Calculated properties

At the HSE06 level, Y3Ni2Zn (P4/mmm, no. 123) shows a density of states N(E) averaged over approximately E_F ± 0.2 eV of 0.589 states/eV per atom.